{"formula": "Sc3Hf6Ti3AsTe23", "sg": "P31m", "xc": "revTPSS", "density [g cm⁻³]": 7.01, "electronic density of states at the Fermi level N(EF) [per eV per atom]": 0.25}
{"formula": "Mg3ScN3", "sg": "P63/mmc", "xc": "r²SCAN", "density [g cm⁻³]": 3.14, "formation energy ΔEcp relative to the most competing phases [meV/atom]": 94, "E_coh [eV/atom]": 4.55}
{"formula": "Cs2MgZrO4", "sg": "I-4", "xc": "r²SCAN", "density [g cm⁻³]": 4.53, "formation energy ΔEcp relative to the most competing phases [meV/atom]": 74, "E_coh [eV/atom]": 5.18}
{"formula": "Hf2CuGaGe2", "sg": "Immm", "xc": "r²SCAN", "density [g cm⁻³]": 10.57, "E_coh [eV/atom]": 5.00, "electronic density of states at the Fermi level N(EF) [per eV per atom]": 0.394}
{"formula": "CaTiO3", "sg": "R-3c", "lab value": "CaTiO3 (Pnma): density = 4.02 g/cm³ (ceramic, fired body)", "xc": "r²SCAN+U", "density [g cm⁻³]": 4.02, "formation energy ΔEcp relative to the most competing phases [meV/atom]": 15}
{"formula": "Y2AcSe4", "sg": "Cmcm", "xc": "r²SCAN", "density [g cm⁻³]": 6.11, "formation energy ΔEcp relative to the most competing phases [meV/atom]": 11, "E_coh [eV/atom]": 5.36, "electronic density of states at the Fermi level N(EF) [per eV per atom]": 0.29}
{"formula": "BaAl2Te4", "sg": "P2/m", "xc": "r²SCAN+rVV10", "density [g cm⁻³]": 4.72, "formation energy ΔEcp relative to the most competing phases [meV/atom]": 8, "E_coh [eV/atom]": 3.87}
{"formula": "NaBiS2", "sg": "I41/amd", "xc": "r²SCAN+rVV10", "density [g cm⁻³]": 5.35, "formation energy ΔEcp relative to the most competing phases [meV/atom]": 22, "E_coh [eV/atom]": 3.33}
{"formula": "ZrTiRh", "sg": "Amm2", "xc": "r²SCAN", "density [g cm⁻³]": 7.61, "formation energy ΔEcp relative to the most competing phases [meV/atom]": 109, "E_coh [eV/atom]": 5.83, "electronic density of states at the Fermi level N(EF) [per eV per atom]": 0.78}
{"formula": "TlBa2ReO6", "sg": "I4/m", "xc": "r²SCAN", "density [g cm⁻³]": 7.66, "formation energy ΔEcp relative to the most competing phases [meV/atom]": 35, "E_coh [eV/atom]": 5.31}
{"formula": "Ti6ON2", "sg": "P-31m", "xc": "r²SCAN", "density [g cm⁻³]": 4.99, "formation energy ΔEcp relative to the most competing phases [meV/atom]": 15, "E_coh [eV/atom]": 6.12, "electronic density of states at the Fermi level N(EF) [per eV per atom]": 0.67}
{"formula": "HfZn", "sg": "R-3m", "xc": "r²SCAN", "density [g cm⁻³]": 11.50, "formation energy ΔEcp relative to the most competing phases [meV/atom]": 11, "E_coh [eV/atom]": 4.15, "electronic density of states at the Fermi level N(EF) [per eV per atom]": 0.58}
{"formula": "Ta2NbC3", "sg": "Cmcm", "xc": "r²SCAN", "density [g cm⁻³]": 12.21, "formation energy ΔEcp relative to the most competing phases [meV/atom]": 2, "E_coh [eV/atom]": 8.22, "electronic density of states at the Fermi level N(EF) [per eV per atom]": 0.17}
{"formula": "Sr6GeSiN6", "sg": "R-3", "case": "spin polarisation off", "xc": "r²SCAN", "density [g cm⁻³]": 4.55, "E_coh [eV/atom]": 4.35}
{"formula": "B20 FeGe", "sg": "P213", "xc": "r²SCAN", "density [g cm⁻³]": 8.10, "formation energy ΔEcp relative to the most competing phases [meV/atom]": 164, "E_coh [eV/atom]": 4.16, "electronic density of states at the Fermi level N(EF) [per eV per atom]": 0.30}
{"formula": "La2SnTe2", "sg": "P4/nmm", "xc": "r²SCAN", "density [g cm⁻³]": 6.37, "E_coh [eV/atom]": 4.65, "electronic density of states at the Fermi level N(EF) [per eV per atom]": 0.379}
{"formula": "perovskite SrIrO3", "sg": "Pnma", "xc": "r²SCAN", "density [g cm⁻³]": 8.85, "formation energy ΔEcp relative to the most competing phases [meV/atom]": 51, "E_coh [eV/atom]": 5.28, "electronic density of states at the Fermi level N(EF) [per eV per atom]": 0.40}
{"formula": "Ag2Ti4O9", "sg": "P-3c1", "xc": "GGA-PBEsol", "density [g cm⁻³]": 5.25, "formation energy ΔEcp relative to the most competing phases [meV/atom]": 68}
{"formula": "LaZnSbTe", "sg": "P-3m1", "xc": "r²SCAN+rVV10", "density [g cm⁻³]": 5.87, "E_coh [eV/atom]": 3.75, "electronic density of states at the Fermi level N(EF) [per eV per atom]": 0.027}
{"formula": "ZrRhGe", "sg": "Pnma", "xc": "r²SCAN", "density [g cm⁻³]": 8.84, "formation energy ΔEcp relative to the most competing phases [meV/atom]": -91, "E_coh [eV/atom]": 6.01, "electronic density of states at the Fermi level N(EF) [per eV per atom]": 0.62}
{"formula": "Sr15GeO16", "sg": "R3m", "xc": "r²SCAN", "density [g cm⁻³]": 4.98, "formation energy ΔEcp relative to the most competing phases [meV/atom]": 57, "E_coh [eV/atom]": 5.23}
{"formula": "ZnTiN2", "sg": "Pm", "xc": "r²SCAN+rVV10", "density [g cm⁻³]": 4.91, "formation energy ΔEcp relative to the most competing phases [meV/atom]": 49, "E_coh [eV/atom]": 5.10}
{"formula": "BeWO4", "sg": "P3121", "xc": "r²SCAN+U", "density [g cm⁻³]": 4.89}
{"formula": "Fe2NiRhSbAs7", "sg": "P1", "xc": "r²SCAN", "density [g cm⁻³]": 7.64, "formation energy ΔEcp relative to the most competing phases [meV/atom]": 42, "E_coh [eV/atom]": 3.75, "electronic density of states at the Fermi level N(EF) [per eV per atom]": 0.09}